Simulation summary

## W2MoO9 (Cmmm), -2.25% uniaxial strain along [010], other dimensions held
HSE06@PBE results
calculated energy band gap: 1.9 eV

## ordered LuSc0.5In0.5N2 (I-4m2), -2.25% biaxial strain in the (110) plane, other dimensions held
DFT-LDA results
calculated energy band gap: 0.3 eV

## MgO, sheet
HSE06 hybrid DFT results
calculated energy band gap: 4.3 eV

## Ta3Mn3Sn2 (P-6m2)
revTPSS results
calculated energy band gap: 0.0 eV